First-principles data

Compound, Symmetry, System, Theory, Remark, Result
SiO2, P6222, -, LDA, doubtful, directional harmonic mean hole mass ⟨1/mh*⟩⁻¹ 2.602 mₑ
wurtz-stannite Li2CdSnS4, -, "+3.6% equibiaxial strain in (001), other strain components zero", rev-vdW-DF2, -, directional harmonic mean hole mass ⟨1/mh*⟩⁻¹ 0.603 mₑ
K2SnGeCl6, "Pm, No. 6", -, LDA, doubtful, directional harmonic mean hole mass ⟨1/mh*⟩⁻¹ 1.066 mₑ
KNa2AsO4, I-42m, -, PBEsol, doubtful, directional harmonic mean hole mass ⟨1/mh*⟩⁻¹ 4.274 mₑ
SnSi5C6, "R3, No. 146", +0.8% (0001) biaxial strain, PBEsol, -, directional harmonic mean hole mass ⟨1/mh*⟩⁻¹ 0.601 mₑ; elastic strain energy 2.324 meV/atom; average of the two in-plane principal stresses (tension taken as positive) 4.188 GPa
Bi2LuAlO6, "R3, No. 146", -, PBE, -, directional harmonic mean hole mass ⟨1/mh*⟩⁻¹ 1.535 mₑ
MgSn5O6, "P4mm, No. 99", +1.6% (001) biaxial strain, r2SCAN+D3(BJ), -, directional harmonic mean hole mass ⟨1/mh*⟩⁻¹ 1.440 mₑ; elastic strain energy 4.838 meV/atom; average of the two in-plane principal stresses (tension taken as positive) 2.897 GPa
Ba2HfZrO6, "P4/mmm, No. 123", under 1.5 GPa, PBEsol, doubtful, directional harmonic mean hole mass ⟨1/mh*⟩⁻¹ 1.201 mₑ
Sn3GeSi2N8, "Pm, No. 6", +1.5% (100) biaxial strain, r2SCAN, doubtful, directional harmonic mean hole mass ⟨1/mh*⟩⁻¹ 1.770 mₑ
Pt3SSe5, -, "ultrathin sheet, lattice fixed to that of Sn3SSe5", PBEsol, -, directional harmonic mean hole mass ⟨1/mh*⟩⁻¹ 0.876 mₑ
Al4P2AsSb, "Cm, No. 8", -, LDA, -, directional harmonic mean hole mass ⟨1/mh*⟩⁻¹ 0.273 mₑ
Ga2Al2BP5, R3m, -1.5% uniaxial strain along [11-20], PBE, -, directional harmonic mean hole mass ⟨1/mh*⟩⁻¹ 0.285 mₑ; elastic strain energy 1.807 meV/atom; uniaxial stress σ (positive in tension) -2.016 GPa
Cs2YAgCl6, Fm-3m, +2% biaxial strain in the (001) plane, PBEsol, -, directional harmonic mean hole mass ⟨1/mh*⟩⁻¹ 0.819 mₑ; elastic strain energy 2.551 meV/atom; average of the two in-plane principal stresses (tension taken as positive) 0.698 GPa
In3GaS6, R3, -3% biaxial strain in the (0001) plane, PBEsol+D3(BJ), -, directional harmonic mean hole mass ⟨1/mh*⟩⁻¹ 0.572 mₑ
monoclinic aluminum orthoniobate, -, +1% [001] uniaxial strain, PBE, -, directional harmonic mean hole mass ⟨1/mh*⟩⁻¹ 2.931 mₑ
MoSSe, "P63mc, No. 186", "uniaxial strain ∥ [1-100]: +1.6%, transverse dimensions constant", PBE+D3(BJ), -, directional harmonic mean hole mass ⟨1/mh*⟩⁻¹ 0.756 mₑ; elastic strain energy 2.752 meV/atom; uniaxial stress σ (positive in tension) 3.159 GPa